DFT results

[DFT-LDA] MoSe2, 2D slab, in the unit cell of MoS2: electron affinity χ = 4.04 eV
[DFT (PBE)] PbSe, 2D slab, +2.4% in-plane biaxial strain: electron affinity χ = 3.37 eV
[r²SCAN+D3(BJ)] SbP, 2D slab, +1.5% in-plane biaxial strain (remark: doubtful): electron affinity χ = 4.01 eV
[DFT (r2SCAN)] GaSe, 2D slab, uniaxial strain ε_xx = +0.5%, x ∥ shortest lattice vector: electron affinity χ = 3.62 eV